First-principles data

formula	system	functional	remark	energy relative to the separated atoms at R = 2.2 Å [eV]
single gas-phase pair of neutral Zn and Pd atoms	lowest state found, referenced to the free atoms	scalar-relativistic LDA	not checked against measurements	-1.804